Computed values

amorphous InGaZnO4 of low density (4.75 g/cm³), O atom (neighbours Ga at 1.85 Å (which has 3 O), Ga at 1.87 Å (5 O), Zn at 1.90 Å (4 O); 2.91 Å from the defect) at interstitial H (charge -1; as H on metal; nearest metals Ga at 1.5 Å, In at 3.0 Å, Ga at 3.2 Å, Ga at 3.4 Å and Ga at 3.5 Å) / HSE06 on r2SCAN geometries (remark: such values missed their lab check; a learned potential made the glass; usually not the lowest form at this charge) / ¹⁷O quadrupole coupling C_Q (eQV_zz/h): 6.36 MHz / η (EFG): 0.22